Relaxed structures from a DFT study of Ru(PF3)4 adsorbed on Ru(0001) precovered with 7.5 O per nm²

They can include metastable forms and reference structures, such as a clean host or a free molecule. Learned potentials proposed many of the starting structures, and made any amorphous part.

A slab (F12O12P4Ru101), relaxed in rev-vdW-DF2 with the first 50 atoms held:
129
Lattice="13.5531 0 0 -6.7765 11.7373 0 0 0 25" pbc="T T F"
Ru 0 1.565 6
Ru 2.711 1.565 6
Ru 5.421 1.565 6
Ru 8.132 1.565 6
Ru 10.842 1.565 6
Ru -1.355 3.912 6
Ru 1.355 3.912 6
Ru 4.066 3.912 6
Ru 6.777 3.912 6
Ru 9.487 3.912 6
Ru -2.711 6.26 6
Ru 0 6.26 6
Ru 2.711 6.26 6
Ru 5.421 6.26 6
Ru 8.132 6.26 6
Ru -4.066 8.607 6
Ru -1.355 8.607 6
Ru 1.355 8.607 6
Ru 4.066 8.607 6
Ru 6.776 8.607 6
Ru -5.421 10.955 6
Ru -2.711 10.955 6
Ru 0 10.955 6
Ru 2.711 10.955 6
Ru 5.421 10.955 6
Ru 1.355 0.782 8.138
Ru 4.066 0.782 8.138
Ru 6.777 0.782 8.138
Ru 9.487 0.782 8.138
Ru 12.198 0.782 8.138
Ru 0 3.13 8.138
Ru 2.711 3.13 8.138
Ru 5.421 3.13 8.138
Ru 8.132 3.13 8.138
Ru 10.843 3.13 8.138
Ru -1.355 5.477 8.138
Ru 1.355 5.477 8.138
Ru 4.066 5.477 8.138
Ru 6.777 5.477 8.138
Ru 9.487 5.477 8.138
Ru -2.711 7.825 8.138
Ru 0 7.825 8.138
Ru 2.711 7.825 8.138
Ru 5.421 7.825 8.138
Ru 8.132 7.825 8.138
Ru -4.066 10.172 8.138
Ru -1.355 10.172 8.138
Ru 1.355 10.172 8.138
Ru 4.066 10.172 8.138
Ru 6.777 10.172 8.138
Ru 5.438 1.563 10.246
Ru 5.415 6.27 10.249
Ru 2.715 1.545 10.282
Ru 10.835 1.545 10.251
Ru 0.014 1.561 10.282
Ru 8.152 1.555 10.27
Ru -1.347 3.923 10.3
Ru 1.357 3.91 10.286
Ru 4.077 3.921 10.275
Ru 6.779 3.914 10.263
Ru 9.501 3.907 10.273
Ru 0.004 6.243 10.294
Ru -2.687 6.266 10.267
Ru 2.716 6.255 10.272
Ru 8.132 6.252 10.281
Ru -4.04 8.603 10.288
Ru -1.358 8.637 10.255
Ru 1.356 8.606 10.325
Ru 4.072 8.603 10.26
Ru 6.763 8.589 10.277
Ru -0.017 10.938 10.288
Ru -5.409 10.964 10.287
Ru -2.697 10.955 10.256
Ru 2.712 10.959 10.251
Ru 5.408 10.955 10.308
Ru 6.78 0.797 12.309
Ru 5.38 3.088 12.311
Ru 8.137 7.855 12.308
Ru 6.762 10.152 12.314
Ru 12.191 0.727 12.421
Ru 4.088 0.821 12.351
Ru 9.466 0.824 12.418
Ru 2.772 3.105 12.365
Ru 10.834 3.103 12.441
Ru 8.129 3.202 12.352
Ru 4.102 5.441 12.431
Ru 6.856 5.413 12.416
Ru 9.395 5.434 12.432
Ru -2.741 7.829 12.409
Ru 5.464 7.845 12.422
Ru 0.032 7.859 12.445
Ru -1.364 10.211 12.446
Ru 1.295 10.162 12.383
Ru 4.079 10.16 12.414
Ru 1.466 0.716 12.451
Ru 0.017 3.112 12.508
Ru -1.386 5.454 12.521
Ru 1.387 5.49 12.501
Ru 2.695 7.827 12.459
Ru -4.158 10.123 12.456
O 0.08 1.412 13.631
O 5.525 6.224 13.624
O 2.589 10.942 13.61
O 10.808 1.537 13.682
O 1.51 3.83 13.665
O -1.414 3.874 13.722
O -2.861 6.284 13.663
O 0.014 6.314 13.696
O 2.776 6.256 13.686
O 4.109 8.64 13.668
O -1.352 8.665 13.657
O 8.123 4.603 13.803
F 8.378 8.071 14.608
F 6.705 0.947 14.725
P -4.934 9.72 14.721
F 7.041 10.136 14.694
Ru -3.264 11.402 14.71
F 5.147 2.839 14.76
P 5.126 1.231 14.956
F 2.293 2.369 16.053
F -0.542 10.109 16.065
P 2.269 0.807 16.19
F -2.366 8.564 16.206
P -2.107 10.106 16.162
F 0.727 0.587 16.309
F -5.004 9.506 16.331
F 5.331 1.404 16.535
F 2.626 0.703 17.713
F -2.237 10.402 17.695
